Crystal  Symmetry  System  Functional  Remark  Result
α-aluminum(III) oxide  R-3c, rhombohedral  defect pair of O-site N and Al-site Mg, charge +3, spin 1/2, about C1 symmetry, nucleus: Al with 5 O at 1.73 to 1.92 Å, 2.34 Å from the atom with the most spin  r2SCAN on HSE06 geometries  the isotropic part lacks core polarization  isotropic ²⁷Al hyperfine coupling a -1.45 MHz; axial ²⁷Al hyperfine coupling b (A∥ = a + 2b) 1.16 MHz
the reaction Sc(Me-amd)Cp2(g) + SiH3Cl(g) → ScSi(s) + 5/2 CpH(g) + 3/2 HCN(g) + 9/4 H2(g) + 1/4 N2(g) + HCl(g)  -  Me-amd: N,N'-dimethylacetamidinate  rev-vdW-DF2  this method missed its lab check, putting depositions too far uphill  electronic reaction energy 6.61 eV; reaction free energy with each gas at 1 bar (200 °C) 2.44 eV; reaction free energy with each gas at 1 bar (300 °C) 1.69 eV; reaction free energy with each gas at 1 bar (400 °C) 0.95 eV
amorphous oxide of In and Ga in the atomic ratio 1:2  -  Ga atom (bonded to 5 O at 1.83 to 2.21 Å), defect-free quenched configuration #8  LAK on r2SCAN geometries  such values missed their lab check; a learned potential made the glass  quadrupole coupling C_Q of ⁷¹Ga 19.4 MHz
A-lanthanum sesquioxide  -  La-site Fe, charge +1, spin 3, about Cs symmetry, nucleus: La with 7 O at 2.31 to 2.68 Å, 5.97 Å from the atom with the most spin  r2SCAN on HSE06 geometries  -  net spin on the atom (in its Voronoi cell) 0.011 electrons
ferroelectric Pca2_1 Hf0.5Zr0.5O2(001) film sandwiched between Rh(110) electrodes under short-circuit conditions  -  8 cation planes thick, ordered alloy, fcc Rh strained to fit the film, abrupt single-domain model, polarization counted from cubic fluorite, polarized from bottom to top, with one O moved from the film's outermost layer into the electrode at the bottom interface, one per 79 Å², neutral cell, planes counted from the interface that the polarization points away from  r2SCAN+rVV10  not checked against measurements; an electrode reconstructed; the defect may be spread over several sites  density of states at the Fermi level in cation plane 1 0.056 per eV per cation; density of states at the Fermi level in cation plane 2 0.0040 per eV per cation; density of states at the Fermi level in cation plane 3 0.00021 per eV per cation
reaction cyclo[C(CHCH2)CHCHCHCH]* → cyclo[C(CHCH2)CCHCHCH]* + H* on Al-terminated NiAl(100)  -  -  harmonic transition-state theory on optB88-vdW//rev-vdW-DF2  the same calculation in rev-vdW-DF2 missed its lab check on barriers  log10 of the forward rate constant in s⁻¹ (200 °C) -6.6; log10 of the forward rate constant in s⁻¹ (300 °C) -3.2; log10 of the forward rate constant in s⁻¹ (400 °C) -0.7; log10 of the backward rate constant in s⁻¹ (300 °C, per site at unit coverages) -2.5
zincblende gallium monoarsenide  F-43m, cubic  defect pair of Ga-site Zn and As-site N, charge -1, atom: As with 3 Ga at 2.43 to 2.46 Å and 1 Zn at 2.51 Å, 2.5 Å from the defect  r2SCAN  -  Bader charge of As (ground state) -0.68 e; change in the Bader charge of As (from the perfect crystal) -0.01 e
Ti  P63/mmc  dissolved Sc  PBEsol on r2SCAN geometries  the same calculation in r2SCAN missed its lab check on differences between solutes; this route is in doubt  equilibrium activation energy of diffusion by vacancies, from its most stable site 2.63 eV
interstitial hydrogen near the interface between SiO2 and Ge(001)  -  0.4 Å into the amorphous SiO2 from interface 2, bonded to 1 O at charge +1, bonded to 1 O at charge -1, Fermi level at the VBM of Ge, against H2 molecules  HSE06  one site in one model; includes a wider rearrangement of the stack; its rebonding leaves an atom further out short of a bond; the H stays a proton, with its electrons on the stack's own atoms; its depth differs with its charge; not checked against measurements  formation energy (charge -1) 0.99 eV
P-4m2 InAlP2 with 6.8×10²⁰ Mg atoms/cm³ occupying 6.25% of the Al positions  -  ordered alloy phase, periodic dopants in the neutral charge state, undoped r2SCAN lattice vectors, spin-orbit effects omitted  TASK on r2SCAN geometries  not checked against measurements  Fermi level below the valence band edge (undoped host with as many holes in jellium) 0.218 eV
La2Hf2O7 in the amorphous state  -  reaction La-O + H2O → La-OH + H-O of one molecule with one La-O bond, one La–O bond (2.42 Å, chosen for a low saddle-point energy), La under attack 6-fold coordinated by O, leaving O shared by 1 Hf and 2 La at 104° and 131° to the bond  r2SCAN on r2SCAN+rVV10 geometries  barely checked against measurements; a learned potential made the glass; other bonds change too; probably about 0.2 eV too low, to judge by coupled cluster on molecules; the search is unsure in glasses with a metal; next to no barrier is left with zero-point energy; the attacked bond doesn't fully break  activation barrier (from the molecule's lowest state beside the bond) 0.08 eV
amorphous oxide of In and Zn in the atomic ratio 2:1  -  O atom (neighbours Zn at 2.05 Å (which has 4 O), In at 2.05 Å (5 O), Zn at 2.07 Å (4 O), In at 2.28 Å (5 O); 2.5 Å from the defect) at an O vacancy (charge +2; the missing O was bonded to 1 In and 3 Zn; nearest metals Zn at 2.0 Å, Zn at 2.0 Å, Zn at 2.3 Å, In at 2.7 Å and In at 3.3 Å), 1 eV broadening, energies calibrated against the measured ZnO peak  LAK with a full core hole on r2SCAN geometries  such values missed their lab check; a learned potential made the glass  onset of the O K-edge absorption (where the cross-section reaches 0.25 Mb) 531.11 eV; centroid of the O K-edge absorption (over 528 to 548 eV) 538.15 eV; peak energy of the O K-edge absorption (1st of 3 peaks) 534.0 eV; peak energy of the O K-edge absorption (2nd of 3 peaks) 535.8 eV; peak energy of the O K-edge absorption (3rd of 3 peaks) 544.2 eV
initially bare Rh(100), after adsorbing 3.5 Br per nm²  -  reaction Br(g) → Br(surface), 1.15 nm² cell  RPBE//r2SCAN+rVV10  r2SCAN+rVV10 missed its lab check  mean reaction energy (from zero up to this coverage) -2.94 eV
hafnium zirconate (HfZrO4)  Pc, monoclinic  defect pair of Hf-site Sr and O-site F, polar orthorhombic phase, Hf and Zr in alternate (001) planes, charge 0, spin 1/2, on the O site with 2 Hf and 1 Zr at a mean 2.11 Å, about C1 symmetry, nucleus: Zr with 7 O at 2.06 to 2.21 Å, 3.18 Å from the atom with the most spin  PBEsol on HSE06 geometries  this charge is never the stable one; the defect's images may have set the spin's place; the isotropic part is numerically unsure by about 3 MHz; the isotropic part lacks core polarization  isotropic ⁹¹Zr hyperfine coupling a 4.99 MHz
ScAl  Pm-3m  free-standing 0.6 nm diameter [100] nanowire, 5 atoms per repeat, as Al3Sc2, 300 K, current along the wire  PBEsol on rescaled r2SCAN geometries  not checked against measurements; functionals differ widely on its moments  ballistic conductance (Fermi level shifted by -0.2 eV) 0.425 G₀; ballistic conductance (Fermi level shifted by -0.1 eV) 2.12 G₀; ballistic conductance (Fermi level shifted by +0.1 eV) 2.16 G₀; ballistic conductance (Fermi level shifted by +0.2 eV) 2.95 G₀
cubic cobalt monoaluminide (CoAl)  Pm-3m, cubic  shear plane (110), shear direction [001], isotropic tension held at 2 GPa, remaining stresses relaxed, with the hydrostatically expanded crystal as the stress and strain reference  RPBE  -  true shear stress (at 1.4% shear strain) 1.83 GPa; true shear stress (at 3.5% shear strain) 4.51 GPa; true shear stress (at 7% shear strain) 8.69 GPa; true shear stress (at 10.5% shear strain) 12.3 GPa; true shear stress (at 14% shear strain) 15.2 GPa; true shear stress (at 17.5% shear strain) 17.3 GPa